Q: What does AM05 give for Sn substituting for Sb in RaCa2Sb2 (P-3m1) (1 in 12)?
A: The theoretical largest spacing between adjacent energy levels near the Fermi level is 0.861 eV and the theoretical HOMO-LUMO energy gap ΔE_HL is 0.000 eV.

Q: What does DFT-PBEsol give for a (010)-oriented surface of Bi1 La1 O2 Se1 (P2_1/m) (8.1 Å thick layer)?
A: The electron affinity χ is 2.1 eV.

Task: estimate the MVS result for the (010) surface of InAl2P2As (Cm) (10.0 Å film).
Answer: electron affinity χ 4.4 eV

Task: estimate the r2SCAN+SOC result for a neutral Rh vacancy (next to 7 Pt, 4 Rh and 1 Ta) in TaRh6Pt5 (Cmmm) (36-atom cell).
Answer: near-Fermi-level density of states (DOS, window half-width ≈ 0.4 eV) 1.079 states/eV per atom

Task: estimate the DFT (LDA) result for Br substituting for Se (site 2 of 2) in La8GeSe4S3 (R-3m) (12.5% Br).
Answer: near-Fermi-level density of states (DOS, window half-width ≈ 0.4 eV) 0.421 states/eV per atom

Task: estimate the PET-MAD-S 1.6 (machine-learned potential) result for a (101)-oriented surface of La-Rh-Pd compound La2Rh2Pd (P4/mbm) (12.0 Å thick layer) (remark: doubtful: the cells may differ in a second way, such as a distortion that only some of them made, so their differences needn't come from the stated change).
Answer: E_surf 1.0 J m⁻²

Task: estimate the DFT-r2SCAN result for Se_{Cl} in Cl6 K2 S1 (Fm-3m) (1 of 24 replaced).
Answer: unit cell dimension a 9.771 Å, avg. dopant–NN distance 2.263 Å and lattice volume change on a per-atom basis 1.214 %

Q: What does DFT-PBEsol give for CdHg3ZnTe5 (cadmium mercury zinc telluride) (R3m)?
A: The V/N is 33 A^3/atom.

Q: What does HISS give for Te_{S} (next to 1 Sn and 2 Ti) in a sheet of Hf2Ti2SnS10 (hafnium titanium tin sulfide) (1 of 30 replaced)?
A: The electron affinity χ is 5.4 eV.

Task: estimate the DFT-PBEsol result for K3 Na3 Nb8 O35 P5 (R32).
Answer: near-Fermi-level density of states (DOS, window half-width ≈ 0.4 eV) 0.152 states/eV per atom

Task: estimate the DFT-r2SCAN result for a (100)-oriented surface of RbGdTe4 (rubidium gadolinium telluride) (P4/nbm) (13.5 Å thick layer).
Answer: maximum site-projected spin moment 6.809 μB

Task: estimate the DFT-PBEsol result for H_{i}^0 in NaBiHf2O6 (sodium bismuth hafnium oxide) (R3) (40-atom cell, μ_i = μ_i(pure element)).
Answer: formation energy 1.4 eV

Task: estimate the DFT-PBEsol result for Sc_{Y}^0 (site 4 of 4) in Y6ScAlN8 (yttrium scandium aluminum nitride) (P2/m) (32-atom cell, μ_i = μ_i(pure element)).
Answer: formation energy -0.2 eV

Q: What does DFT-HSE06 give for a film with its surfaces parallel to the (11-20) planes of RbRuF6 (rubidium ruthenium fluoride) (approximately 8 Å thick, with Cl on the outermost F sites)?
A: The maximum site-projected spin moment is 1.830 μB.

Task: estimate the DFT-PBEsol result for a (110)-oriented surface of Cr-Ir compound Cr5Ir (P4/mmm) (8.0 Å thick layer) (remark: doubtful).
Answer: E_surf 3.3 J m⁻²

Task: estimate the DFT-HSE06 result for the (001) surface of Rb2MoO2S2 (C2/c) (4.2 Å film).
Answer: electron affinity χ 2.5 eV

Q: What does DFT (LDA) give for V_{O}^0 (next to 2 Zr) in Ba3Zr2TiO9 (barium zirconium titanium oxide) (P-3m1) (30-atom cell, μ_i = μ_i(pure element)) (remark: doubtful: it includes the strain energy of another functional's geometry)?
A: The formation energy is 6.8 eV.

Task: estimate the DFT-PBEsol result for a film with its surfaces parallel to the (110) planes of Nb-Mo compound Nb8Mo (around 14 Å in thickness).
Answer: WF 4.6 eV

Q: What does MS0 give for Au_{Hg} in Cd2 Hg2 Se1 Te3 (Pmm2) (1 of 8 replaced) (remark: doubtful: it includes the strain energy of another functional's geometry)?
A: The energy of substitution is 0.8 eV.

Task: estimate the DFT-r2SCAN result for CoNiZnGe (F-43m).
Answer: unit cell dimension a 5.743 Å

Q: What does PBEsol+SOC give for Mo_{Si} (site 3 of 3) in open-framework Si (Si24) (Cmcm) (1 of 36 replaced)?
A: The net magnetic moment of the simulation cell (spin only) is 1.997 μB, the maximum site-projected spin moment is 1.453 μB and the highest atom-resolved orbital moment m_L in absolute value is 0.007 μB.

Task: estimate the DFT-r2SCAN result for Ga_{Cd} in AgCdAlTe3 (silver cadmium aluminum telluride) (Cm) (1 of 6 replaced).
Answer: unit cell dimension a 14.92 Å, unit-cell edge length b 4.441 Å, cell parameter along the c axis 6.479 Å, avg. dopant–NN distance (4 neighbors) 2.813 Å and lattice volume change on a per-atom basis 0.007 %

Task: estimate the r2SCAN+D3(BJ) result for Hf3 S2 Se6 Zr1 (Pm).
Answer: effective mass of electrons 0.51 m_0

Task: estimate the DFT-PBEsol result for V_{H}^0 in Sc2CrH6 (scandium chromium hydride) (Fm-3m) (36 atoms per supercell).
Answer: net magnetic moment of the simulation cell (spin only) 1 μB